Relaxed structures from a DFT study of these cases:
- an O vacancy with added F near the interface of SiO2 on relaxed Si0.25Ge0.75(001)
- an O vacancy near the interface of SiO2 on relaxed Si0.25Ge0.75(001)

They can include metastable forms and reference structures, such as a clean host or a free molecule. Learned potentials proposed many of the starting structures, and made any amorphous part.

A periodic cell (FGe70H4O71Si66, charge -1), relaxed in r2SCAN:
212
Lattice="11.2212 0 0 0 11.2212 0 0.0683 0.5976 30.4881" pbc="T T T"
O 10.575 5.556 0.094
O 11.145 0.327 0.347
O 5.375 9.303 0.447
O 3.576 11.129 0.434
Ge 6.678 1.18 0.501
Ge 1.673 7.421 0.477
Si 4.798 4.817 0.712
Si 6.683 6.383 0.718
Si 0.975 1.492 0.83
Si 10.09 10.381 0.82
Si 9.637 4.492 0.891
Si 5.883 8.375 1.708
Si 2.768 0.374 1.821
Ge 5.673 2.939 1.931
Ge 2.909 5.814 1.866
Ge 8.348 0.19 2.027
Ge 0.103 8.648 1.952
Ge 11.048 3.039 2.118
Ge 8.312 5.753 2.318
Ge 4.177 1.604 3.328
Ge 1.459 4.411 3.332
Ge 4.301 7.266 3.277
Ge 7.047 9.822 3.315
Ge 1.585 10.025 3.312
Ge 9.864 7.275 3.415
Ge 9.708 1.596 3.522
Ge 7.016 4.195 3.588
Ge 0.039 0.136 4.744
Si 2.916 8.621 4.742
Ge 5.59 11.308 4.689
Si 2.829 3.007 4.753
Ge 5.57 5.747 4.787
Ge 0.032 5.79 4.776
Si 8.478 8.614 4.816
Si 8.435 2.941 4.991
Ge 1.437 1.597 6.13
Ge 1.474 7.226 6.125
Ge 7.063 7.171 6.138
Ge 6.995 1.489 6.194
Si 4.176 4.364 6.17
Si 9.86 4.384 6.2
Si 4.23 9.974 6.153
Si 9.855 9.98 6.166
Ge 2.844 0.158 7.543
Ge 5.633 8.594 7.536
Ge 0.028 2.985 7.565
Ge 5.584 2.961 7.556
Ge 2.822 5.773 7.562
Ge 8.458 5.769 7.574
Ge 0.025 8.598 7.559
Ge 8.463 11.342 7.58
Ge 4.2 1.576 9.014
Ge 9.839 1.577 8.988
Ge 7.046 4.341 8.981
Ge 1.438 4.359 9.001
Ge 4.225 7.197 8.974
Ge 9.829 7.197 9.005
Ge 7.05 9.948 8.997
Ge 1.45 9.976 8.999
Si 2.839 2.995 10.401
Si 8.464 2.972 10.371
Ge 11.221 5.742 10.399
Ge 5.607 5.756 10.382
Si 2.855 8.586 10.386
Si 8.427 8.583 10.395
Ge 5.634 11.37 10.403
Ge 11.242 11.38 10.414
Si 9.798 9.965 11.733
Ge 1.459 1.612 11.805
Ge 7.078 1.602 11.774
Si 9.822 4.327 11.764
Si 4.202 4.37 11.771
Ge 1.459 7.154 11.755
Ge 7.022 7.181 11.783
Si 4.236 9.953 11.759
Ge 5.65 3.049 13.148
Ge 8.431 5.712 13.134
Ge 11.178 8.542 13.066
Ge 11.236 3.016 13.221
Ge 2.835 5.727 13.223
Ge 5.569 8.566 13.21
Ge 2.906 11.384 13.154
Ge 8.466 11.365 13.173
Ge 1.389 9.944 14.408
Ge 9.824 7.11 14.528
Ge 4.332 1.616 14.585
Ge 9.83 1.596 14.621
Ge 7.083 9.916 14.579
Ge 1.437 4.355 14.739
Ge 6.995 4.45 14.659
Ge 4.173 7.148 14.696
Si 8.433 8.456 15.92
Si 2.65 8.574 15.915
Ge 0.062 11.335 15.928
Si 8.398 3.005 15.961
Ge 5.748 11.362 15.995
Si 2.877 2.887 16.058
Ge 11.208 5.844 16.125
Ge 5.726 5.945 16.194
Si 10.241 9.497 17.036
Ge 3.749 10.362 17.015
Si 2.011 0.857 17.102
Si 0.78 7.87 17.241
Si 4.353 4.3 17.341
Si 7.215 1.542 17.352
Ge 9.899 4.188 17.423
Si 7.442 7.098 17.624
H 10.994 3.105 17.658
O 8.43 0.897 18.28
Si 5.519 2.622 18.54
O 3.495 5.112 18.536
O 6.68 8.352 18.522
H 3.963 9.996 18.481
O 9.871 9.915 18.596
O 1.816 0.795 18.767
O 4.333 1.532 18.902
O 0.898 7.824 18.91
Si 9.012 11.052 19.351
O 1.053 5.334 19.495
Si 9.376 4.912 19.648
Si 2.905 1.591 19.663
O 2.308 3.074 19.726
Si 2.482 4.651 19.71
O 10.005 6.403 19.913
O 5.996 3.13 20.013
Si 0.372 6.723 19.967
Si 6.738 9.068 19.952
O 7.72 10.355 20.037
O 7.912 4.887 20.318
O 9.987 0.579 20.434
O 5.259 9.584 20.444
F 10.184 3.88 20.574
Si 6.588 4.271 20.967
O 5.529 5.477 21.091
O 7.239 8 21.083
O 3.138 1.067 21.163
O 2.965 5.072 21.19
O 3.873 7.511 21.299
O 0.76 7.138 21.483
Si 4.158 5.985 21.739
Si 4.425 8.977 21.697
Si 10.551 11.443 21.913
O 3.169 9.879 22.143
O 10.003 9.941 22.15
O 0.939 11.408 22.18
Si 2.554 11.368 22.341
O 6.843 3.552 22.388
Si 6.935 7.996 22.663
O 5.511 8.761 22.912
O 9.908 1.226 23.002
Si 0.515 6.899 23.057
O 6.895 6.481 23.211
O 11.057 5.47 23.388
O 4.179 5.843 23.35
O 8.1 8.72 23.487
Si 9.641 9.142 23.492
O 10.696 7.958 23.662
O 3.087 0.669 23.787
Si 6.571 3.066 23.896
O 1.904 7.046 23.865
O 5.185 2.255 24.055
O 7.711 1.997 24.308
Si 9.323 1.951 24.314
O 9.839 3.457 24.33
Si 3.185 6.334 24.527
Si 10.152 4.986 24.636
Si 7.192 5.917 24.697
O 6.595 4.409 24.827
O 9.763 10.072 24.769
Si 4.07 1.399 24.851
O 8.798 5.845 24.857
O 2.765 5.039 25.385
O 3.937 7.401 25.476
O 9.802 1.231 25.69
O 3.18 2.454 25.688
O 6.539 6.972 25.759
O 4.743 11.59 25.931
O 10.99 5.104 26.009
Si 10.258 10.934 25.992
O 0.65 10.838 26.13
Si 3.216 3.889 26.411
Si 5.202 7.599 26.466
O 5.246 9.173 26.877
O 4.664 4.209 27.052
Si 4.523 10.598 27.209
O 9.606 10.312 27.342
O 2.921 10.427 27.393
Si 1.448 11.042 27.528
Si 10.742 5.07 27.594
O 2.211 3.853 27.652
O 5.003 6.726 27.819
O 1.371 1.386 27.872
O 9.237 5.576 27.94
O 10.962 3.558 28.18
Si 5.24 5.167 28.214
O 6.804 4.764 28.328
O 0.585 6.104 28.263
Si 1.203 2.882 28.428
O 5.056 11.193 28.642
Si 10.307 9.759 28.69
O 0.649 10.225 28.678
O 10.339 8.16 28.866
Si 8.077 5.433 29.056
Si 0.18 7.084 29.495
O 4.522 4.946 29.646
H 7.428 2.323 29.74
O 7.544 6.836 29.724
O 9.497 10.403 29.925
O 1.583 2.874 29.989
O 8.669 4.477 30.243
Si 5.104 11.35 30.282
H 2.746 9.037 30.43

A periodic cell (FGe70H4O71Si66, charge +1), relaxed in r2SCAN:
212
Lattice="11.2212 0 0 0 11.2212 0 0.0683 0.5976 30.4881" pbc="T T T"
O 10.592 5.561 0.112
O 11.154 0.31 0.364
O 3.59 11.122 0.447
Ge 6.689 1.174 0.496
Ge 1.686 7.421 0.48
O 5.391 9.302 0.45
Si 4.808 4.82 0.713
Si 6.695 6.383 0.724
Si 0.984 1.48 0.82
Si 10.097 10.366 0.83
Si 9.648 4.492 0.891
Si 5.895 8.374 1.707
Si 2.778 0.373 1.823
Ge 5.685 2.934 1.923
Ge 2.919 5.814 1.869
Ge 8.355 0.186 2.028
Ge 0.116 8.639 1.959
Ge 11.062 3.034 2.11
Ge 8.324 5.749 2.324
Ge 4.191 1.603 3.327
Ge 1.47 4.404 3.328
Ge 4.312 7.262 3.28
Ge 7.06 9.819 3.318
Ge 1.596 10.019 3.313
Ge 9.877 7.269 3.417
Ge 9.722 1.592 3.516
Ge 7.027 4.188 3.584
Ge 0.051 0.131 4.74
Si 2.929 8.617 4.742
Ge 5.6 11.302 4.684
Si 2.843 3.003 4.751
Ge 5.583 5.742 4.784
Ge 0.043 5.78 4.772
Si 8.491 8.609 4.818
Si 8.449 2.936 4.987
Ge 1.45 1.59 6.125
Ge 1.486 7.217 6.118
Ge 7.079 7.162 6.136
Ge 7.008 1.482 6.185
Si 4.19 4.359 6.168
Si 9.874 4.377 6.198
Si 4.244 9.968 6.152
Si 9.869 9.976 6.164
Ge 2.858 0.151 7.539
Ge 5.6 2.953 7.548
Ge 5.648 8.585 7.53
Ge 0.043 2.977 7.56
Ge 2.833 5.767 7.556
Ge 8.475 5.76 7.575
Ge 0.041 8.589 7.552
Ge 8.476 11.339 7.573
Ge 4.213 1.572 9.006
Ge 9.854 1.57 8.983
Ge 1.454 4.35 8.994
Ge 7.061 4.325 8.978
Ge 4.237 7.191 8.965
Ge 9.852 7.191 9.003
Ge 7.068 9.942 8.987
Ge 1.463 9.968 8.993
Si 2.85 2.984 10.396
Si 8.485 2.963 10.374
Ge 5.614 5.742 10.367
Ge 11.239 5.729 10.397
Si 2.873 8.579 10.382
Si 8.447 8.581 10.384
Ge 0.036 11.373 10.406
Ge 5.65 11.361 10.39
Ge 7.037 7.172 11.75
Si 9.821 9.955 11.727
Ge 1.468 1.605 11.8
Ge 7.086 1.586 11.772
Si 9.839 4.321 11.764
Si 4.217 4.357 11.762
Ge 1.482 7.149 11.755
Si 4.242 9.962 11.751
Ge 5.649 3.027 13.142
Ge 8.436 5.719 13.114
Ge 11.208 8.543 13.063
Ge 11.248 3.01 13.217
Ge 2.842 5.691 13.225
Ge 5.593 8.555 13.176
Ge 2.916 11.381 13.156
Ge 8.508 11.368 13.168
Ge 1.407 9.94 14.414
Ge 9.863 7.075 14.504
Ge 4.332 1.612 14.592
Ge 9.842 1.601 14.627
Ge 7.036 4.416 14.626
Ge 7.046 9.95 14.551
Ge 1.439 4.344 14.748
Ge 4.158 7.194 14.654
Si 8.58 8.577 15.849
Si 2.664 8.582 15.946
Ge 0.097 11.358 15.921
Si 8.406 2.992 15.982
Ge 5.747 11.374 16.022
Si 2.874 2.879 16.067
Ge 5.622 5.812 16.138
Ge 11.223 5.835 16.141
Ge 3.758 10.366 17.048
Si 2.026 0.855 17.132
Si 10.335 9.548 17.093
Si 7.017 7.494 17.18
Si 0.804 7.849 17.265
Si 7.214 1.545 17.379
Ge 9.888 4.196 17.444
Si 4.29 4.264 17.43
H 10.971 3.132 17.732
O 8.44 0.906 18.293
O 6.614 8.312 18.517
H 3.972 9.995 18.511
Si 5.509 2.596 18.595
O 3.425 5.123 18.564
O 9.897 9.933 18.629
O 1.8 0.792 18.784
O 4.307 1.516 18.905
O 0.889 7.795 18.925
Si 9.017 11.067 19.376
O 0.986 5.307 19.544
Si 2.888 1.581 19.696
O 2.295 3.067 19.738
Si 9.354 4.891 19.69
Si 2.429 4.648 19.76
O 9.949 6.406 19.872
Si 0.326 6.718 19.994
Si 6.705 9.066 19.975
O 7.699 10.329 19.977
O 5.989 3.074 20.066
O 7.827 4.913 20.195
O 5.229 9.57 20.431
O 9.962 0.594 20.467
F 10.101 3.881 20.663
Si 6.57 4.263 20.979
O 7.215 7.97 21.048
O 5.479 5.437 21.08
O 3.144 1.057 21.181
O 2.917 5.077 21.228
O 3.861 7.497 21.289
O 0.684 7.16 21.495
Si 4.403 8.96 21.706
Si 4.132 5.976 21.765
Si 10.55 11.453 21.949
O 3.158 9.869 22.147
O 9.995 9.952 22.166
O 0.941 11.409 22.176
O 6.909 3.578 22.39
Si 2.553 11.362 22.369
Si 6.932 7.965 22.649
O 5.515 8.745 22.889
O 9.928 1.247 23.028
Si 0.495 6.924 23.087
O 6.892 6.449 23.181
O 11.022 5.502 23.394
O 4.182 5.852 23.369
O 8.107 8.686 23.443
Si 9.631 9.157 23.515
O 10.721 8.01 23.716
O 3.095 0.661 23.801
O 1.912 7.049 23.836
Si 6.586 3.063 23.894
O 5.198 2.247 24.004
O 7.72 1.995 24.312
Si 9.332 1.963 24.346
O 9.835 3.473 24.347
Si 3.176 6.345 24.544
Si 10.138 5.003 24.656
Si 7.177 5.913 24.691
Si 4.092 1.412 24.846
O 6.583 4.405 24.821
O 9.672 10.107 24.78
O 8.779 5.857 24.864
O 2.745 5.055 25.394
O 3.919 7.422 25.483
O 9.81 1.245 25.718
O 3.208 2.483 25.661
O 6.514 6.986 25.721
O 4.768 11.616 25.931
O 10.99 5.134 26.014
Si 10.232 10.934 26.008
O 0.625 10.8 26.111
Si 3.22 3.903 26.411
Si 5.195 7.618 26.462
O 5.251 9.191 26.86
O 4.665 4.239 27.047
Si 4.526 10.612 27.2
O 9.593 10.308 27.358
O 2.921 10.442 27.355
Si 1.438 11.032 27.499
O 2.218 3.839 27.65
Si 10.75 5.077 27.602
O 1.347 1.381 27.824
O 5.02 6.748 27.818
O 9.247 5.588 27.949
O 10.962 3.56 28.171
Si 5.248 5.187 28.213
O 6.81 4.777 28.328
O 0.601 6.097 28.277
Si 1.198 2.868 28.408
O 5.047 11.192 28.643
Si 10.314 9.753 28.695
O 0.655 10.224 28.667
O 10.352 8.155 28.873
Si 8.084 5.44 29.058
Si 0.192 7.082 29.502
O 4.529 4.966 29.647
H 7.452 2.326 29.748
O 7.553 6.841 29.735
O 9.507 10.387 29.939
O 1.584 2.84 29.969
O 8.677 4.482 30.247
Si 5.111 11.346 30.28
H 2.762 9.044 30.451

A periodic cell (FGe70H4O71Si66, net moment 1 μB), relaxed in r2SCAN:
212
Lattice="11.2212 0 0 0 11.2212 0 0.0683 0.5976 30.4881" pbc="T T T"
O 10.574 5.558 0.092
O 11.144 0.328 0.346
O 3.575 11.131 0.433
Ge 6.678 1.177 0.5
Ge 1.671 7.423 0.47
O 5.368 9.301 0.465
Si 4.795 4.812 0.709
Si 6.678 6.379 0.712
Si 0.975 1.494 0.822
Si 10.089 10.384 0.821
Si 9.635 4.493 0.885
Si 5.886 8.367 1.713
Si 2.767 0.377 1.817
Ge 5.675 2.937 1.928
Ge 2.906 5.814 1.857
Ge 0.104 8.649 1.948
Ge 8.348 0.193 2.026
Ge 11.048 3.041 2.11
Ge 8.31 5.754 2.312
Ge 4.178 1.604 3.324
Ge 1.459 4.411 3.323
Ge 4.3 7.261 3.274
Ge 7.052 9.822 3.312
Ge 1.586 10.025 3.306
Ge 9.864 7.276 3.407
Ge 9.711 1.598 3.516
Ge 7.017 4.195 3.582
Ge 0.041 0.137 4.737
Si 2.831 3.009 4.744
Si 2.918 8.621 4.734
Ge 5.593 11.307 4.679
Ge 5.57 5.746 4.781
Ge 0.033 5.79 4.765
Si 8.482 8.617 4.811
Si 8.439 2.943 4.984
Ge 1.439 1.599 6.12
Ge 1.474 7.226 6.113
Ge 7.064 7.174 6.126
Si 4.234 9.974 6.143
Ge 6.997 1.489 6.182
Si 4.176 4.365 6.163
Si 9.863 4.387 6.191
Si 9.858 9.983 6.16
Ge 2.85 0.16 7.528
Ge 5.588 2.962 7.542
Ge 0.03 8.598 7.548
Ge 5.635 8.595 7.525
Ge 0.032 2.988 7.555
Ge 2.821 5.774 7.553
Ge 8.46 5.774 7.559
Ge 8.465 11.347 7.57
Ge 4.204 1.578 8.998
Ge 9.844 1.581 8.977
Ge 7.05 4.346 8.96
Ge 1.438 4.362 8.993
Ge 4.224 7.2 8.962
Ge 9.831 7.2 8.991
Ge 1.458 9.978 8.981
Ge 7.054 9.95 8.985
Si 2.843 2.994 10.385
Si 8.472 2.988 10.352
Ge 11.213 5.742 10.388
Ge 5.61 5.756 10.361
Si 2.857 8.589 10.375
Si 8.435 8.588 10.382
Ge 0.032 11.38 10.394
Ge 5.637 11.374 10.386
Ge 7.081 1.621 11.742
Si 4.207 4.37 11.748
Ge 1.446 7.162 11.737
Si 4.237 9.961 11.745
Si 9.813 9.97 11.714
Ge 1.465 1.611 11.788
Si 9.819 4.333 11.764
Ge 7.026 7.182 11.758
Ge 5.653 3.053 13.131
Ge 8.417 5.721 13.132
Ge 11.177 8.548 13.072
Ge 2.906 11.384 13.143
Ge 8.497 11.407 13.12
Ge 11.242 3.013 13.204
Ge 2.819 5.72 13.18
Ge 5.583 8.57 13.18
Ge 1.394 9.949 14.411
Ge 9.826 7.091 14.538
Ge 7.109 9.965 14.499
Ge 4.342 1.614 14.563
Ge 9.852 1.597 14.618
Ge 4.144 7.159 14.625
Ge 1.446 4.347 14.716
Ge 7.002 4.437 14.663
Si 2.667 8.579 15.908
Si 8.508 8.577 15.871
Ge 0.094 11.345 15.946
Si 2.886 2.871 16.034
Si 8.421 2.996 15.965
Ge 5.772 11.363 15.964
Ge 11.233 5.825 16.122
Ge 5.583 5.888 16.139
Ge 3.796 10.35 17.009
Si 2.059 0.852 17.116
Si 6.585 7.944 17.058
Si 10.299 9.52 17.1
Si 0.822 7.839 17.248
Si 7.215 1.539 17.335
Si 4.266 4.285 17.384
Ge 9.887 4.203 17.457
H 10.905 3.17 17.968
O 8.421 0.903 18.292
Si 5.557 2.66 18.547
O 3.292 5.072 18.496
F 7.685 6.14 18.534
H 4.02 10.005 18.481
O 6.579 8.531 18.588
O 9.878 9.935 18.643
O 1.876 0.806 18.777
O 1.005 7.705 18.9
O 4.38 1.607 19.011
Si 8.905 5.419 19.283
Si 9.027 11.094 19.386
Si 2.932 1.581 19.732
O 0.894 5.218 19.667
Si 2.389 4.625 19.767
O 9.929 6.589 19.754
O 2.287 3.042 19.874
O 6.272 3.174 19.911
Si 0.315 6.702 19.967
Si 6.709 9.184 20.05
O 7.743 10.418 20.11
O 10.014 0.617 20.457
O 8.205 4.775 20.6
O 5.258 9.714 20.578
Si 6.728 4.237 21.02
O 5.615 5.411 21.052
O 7.205 8.035 21.094
O 3.165 0.97 21.193
O 3.005 5.139 21.158
O 4.018 7.511 21.288
O 0.643 7.162 21.475
Si 4.255 5.971 21.712
Si 4.447 8.988 21.788
Si 10.555 11.45 21.945
O 3.139 9.808 22.236
O 10.001 9.948 22.162
O 0.94 11.401 22.213
O 6.823 3.463 22.417
Si 2.551 11.319 22.394
Si 6.952 7.986 22.694
O 9.907 1.242 23.019
O 5.543 8.765 22.992
Si 0.511 6.911 23.064
O 6.906 6.456 23.198
O 4.244 5.807 23.322
O 11.015 5.5 23.387
O 8.155 8.66 23.493
Si 9.674 9.152 23.52
O 10.783 8.021 23.73
O 3.087 0.639 23.823
O 1.95 6.981 23.778
Si 6.569 3.028 23.945
O 5.178 2.233 24.099
Si 9.327 1.956 24.345
O 9.81 3.474 24.316
O 7.713 1.969 24.366
Si 3.218 6.283 24.485
Si 10.136 4.997 24.647
Si 7.186 5.907 24.701
O 6.601 4.396 24.833
O 9.727 10.121 24.772
Si 4.067 1.368 24.89
O 8.789 5.859 24.879
O 2.792 4.986 25.333
O 3.929 7.365 25.448
O 9.845 1.259 25.714
O 3.164 2.411 25.722
O 6.522 6.967 25.743
O 10.99 5.098 26.008
Si 10.26 10.947 26.009
O 4.756 11.562 25.953
O 0.65 10.816 26.137
Si 3.21 3.863 26.408
Si 5.179 7.575 26.456
O 5.218 9.142 26.881
O 4.656 4.176 27.055
Si 4.518 10.573 27.229
O 9.599 10.321 27.349
O 2.915 10.426 27.411
Si 1.442 11.039 27.538
O 2.187 3.862 27.634
Si 10.736 5.072 27.596
O 4.981 6.696 27.803
O 1.353 1.387 27.866
O 9.23 5.579 27.934
O 10.949 3.562 28.186
Si 5.232 5.143 28.211
O 6.8 4.756 28.32
O 0.578 6.11 28.257
Si 1.192 2.884 28.422
Si 10.298 9.762 28.697
O 0.64 10.228 28.69
O 5.063 11.168 28.654
O 10.329 8.162 28.867
Si 8.07 5.431 29.049
Si 0.174 7.088 29.491
O 4.52 4.929 29.647
H 7.429 2.321 29.74
O 7.533 6.832 29.717
O 9.487 10.403 29.932
O 1.585 2.874 29.981
O 8.665 4.478 30.238
Si 5.105 11.344 30.291
H 2.747 9.039 30.428

A periodic cell (FGe70H4O71Si66, charge -1), relaxed in r2SCAN:
212
Lattice="11.2212 0 0 0 11.2212 0 0.0683 0.5976 30.4881" pbc="T T T"
O 10.567 5.556 0.078
O 11.148 0.341 0.334
O 3.573 11.134 0.42
Ge 6.678 1.179 0.499
Ge 1.669 7.42 0.467
O 5.363 9.3 0.459
Si 4.794 4.808 0.707
Si 6.677 6.378 0.707
Si 0.978 1.503 0.831
Si 10.094 10.393 0.811
Si 9.633 4.492 0.882
Si 5.882 8.366 1.709
Si 2.768 0.374 1.812
Ge 5.674 2.937 1.928
Ge 2.904 5.811 1.854
Ge 0.101 8.652 1.94
Ge 8.35 0.192 2.022
Ge 11.042 3.043 2.115
Ge 8.308 5.753 2.308
Ge 4.176 1.602 3.32
Ge 1.456 4.412 3.324
Ge 4.298 7.259 3.27
Ge 7.05 9.82 3.306
Ge 1.585 10.024 3.301
Ge 9.862 7.277 3.401
Ge 9.706 1.596 3.518
Ge 7.016 4.194 3.581
Ge 0.038 0.134 4.735
Si 2.827 3.006 4.742
Si 2.913 8.618 4.73
Ge 5.591 11.306 4.676
Ge 5.566 5.743 4.779
Ge 0.029 5.792 4.764
Si 8.477 8.615 4.807
Si 8.433 2.941 4.985
Ge 1.435 1.597 6.118
Ge 1.47 7.226 6.114
Ge 7.061 7.17 6.122
Si 4.23 9.972 6.136
Ge 6.992 1.487 6.184
Si 4.17 4.362 6.161
Si 9.859 4.385 6.188
Si 9.853 9.979 6.157
Ge 2.845 0.156 7.524
Ge 5.581 2.96 7.542
Ge 0.022 8.596 7.549
Ge 5.629 8.59 7.516
Ge 0.025 2.985 7.552
Ge 2.815 5.771 7.553
Ge 8.456 5.771 7.558
Ge 8.459 11.341 7.571
Ge 4.197 1.573 8.996
Ge 9.837 1.578 8.976
Ge 7.043 4.347 8.959
Ge 1.43 4.358 8.993
Ge 4.219 7.199 8.959
Ge 9.825 7.195 8.993
Ge 7.045 9.939 8.981
Ge 1.452 9.977 8.979
Si 8.461 2.985 10.348
Si 2.835 2.989 10.383
Ge 11.206 5.738 10.392
Ge 5.605 5.759 10.361
Si 2.846 8.584 10.372
Si 8.423 8.579 10.383
Ge 0.027 11.378 10.392
Ge 5.629 11.363 10.38
Ge 7.07 1.611 11.73
Si 4.2 4.367 11.741
Ge 1.442 7.159 11.742
Si 4.226 9.954 11.745
Si 9.807 9.963 11.706
Ge 1.458 1.608 11.79
Si 9.805 4.33 11.763
Ge 7.018 7.177 11.773
Ge 5.651 3.048 13.114
Ge 8.404 5.702 13.147
Ge 11.155 8.535 13.074
Ge 2.896 11.378 13.147
Ge 8.489 11.401 13.106
Ge 11.23 3.011 13.201
Ge 2.826 5.723 13.182
Ge 5.566 8.569 13.191
Ge 1.374 9.943 14.41
Ge 7.12 9.958 14.49
Ge 4.327 1.627 14.553
Ge 9.847 1.581 14.612
Ge 9.785 7.106 14.554
Ge 1.436 4.352 14.707
Ge 6.97 4.42 14.673
Ge 4.162 7.131 14.652
Si 8.413 2.983 15.936
Si 8.399 8.512 15.916
Si 2.656 8.565 15.892
Ge 5.769 11.365 15.936
Si 2.865 2.864 16.023
Ge 0.075 11.325 15.952
Ge 11.219 5.83 16.098
Ge 5.662 5.938 16.186
Ge 3.828 10.308 16.986
Si 2.06 0.827 17.097
Si 6.311 8.214 17.084
Si 10.231 9.492 17.074
Si 0.793 7.845 17.229
Si 7.215 1.538 17.323
Si 4.28 4.292 17.326
Ge 9.881 4.196 17.425
H 10.905 3.166 17.932
O 8.42 0.912 18.294
Si 5.545 2.661 18.515
O 3.31 5.066 18.465
H 4.027 10.004 18.474
F 7.674 6.115 18.554
O 9.849 9.927 18.632
O 6.66 8.553 18.675
O 1.876 0.81 18.765
O 0.986 7.697 18.885
O 4.391 1.586 18.997
Si 8.9 5.395 19.265
Si 9.034 11.103 19.38
Si 2.943 1.573 19.712
Si 2.421 4.625 19.738
O 0.918 5.203 19.653
O 9.934 6.548 19.764
O 2.326 3.043 19.883
O 6.221 3.191 19.9
Si 0.319 6.679 19.947
Si 6.747 9.229 20.108
O 7.766 10.478 20.174
O 10.052 0.616 20.44
O 8.224 4.723 20.589
O 5.292 9.756 20.646
Si 6.731 4.231 21
O 3.04 5.163 21.123
O 5.659 5.441 21.067
O 3.157 0.953 21.179
O 7.247 8.095 21.172
O 4.054 7.533 21.312
O 0.66 7.137 21.46
Si 4.283 5.984 21.701
Si 4.47 9.007 21.826
Si 10.558 11.441 21.932
O 9.984 9.943 22.154
O 0.938 11.382 22.231
O 3.145 9.807 22.269
O 6.809 3.455 22.405
Si 2.551 11.317 22.391
Si 6.963 8.021 22.756
O 9.905 1.236 23.006
Si 0.52 6.897 23.045
O 5.544 8.781 23.054
O 6.916 6.481 23.232
O 4.248 5.797 23.313
O 11.032 5.486 23.39
Si 9.687 9.153 23.521
O 8.158 8.688 23.582
O 10.779 8.001 23.702
O 3.083 0.658 23.817
O 1.953 6.977 23.779
Si 6.57 3.027 23.933
O 5.177 2.242 24.114
Si 9.324 1.953 24.326
O 9.799 3.473 24.298
O 7.71 1.96 24.352
Si 3.225 6.276 24.473
Si 10.144 4.988 24.643
Si 7.201 5.904 24.718
O 6.62 4.391 24.831
O 9.82 10.128 24.761
Si 4.064 1.37 24.891
O 8.805 5.858 24.893
O 2.797 4.98 25.328
O 3.941 7.351 25.444
O 9.846 1.268 25.704
O 3.162 2.405 25.737
O 6.535 6.948 25.778
O 4.751 11.554 25.948
O 10.996 5.068 26.008
Si 10.295 10.969 26.005
O 0.683 10.867 26.155
Si 3.213 3.864 26.408
Si 5.182 7.566 26.462
O 5.223 9.136 26.881
O 4.662 4.177 27.05
Si 4.529 10.569 27.23
O 9.623 10.33 27.336
O 2.928 10.419 27.434
O 2.197 3.875 27.641
Si 10.74 5.062 27.595
Si 1.464 11.052 27.564
O 4.968 6.695 27.813
O 1.395 1.395 27.915
O 9.232 5.568 27.93
O 10.962 3.559 28.2
Si 5.231 5.141 28.212
O 0.575 6.113 28.247
O 6.8 4.758 28.316
Si 1.212 2.899 28.445
O 5.082 11.17 28.649
Si 10.306 9.768 28.69
O 0.649 10.23 28.696
O 10.331 8.168 28.858
Si 8.071 5.428 29.047
Si 0.173 7.089 29.485
O 4.52 4.915 29.646
H 7.421 2.318 29.732
O 7.536 6.832 29.711
O 9.492 10.415 29.919
O 1.596 2.907 30.005
O 8.663 4.474 30.235
Si 5.108 11.346 30.289
H 2.745 9.032 30.415
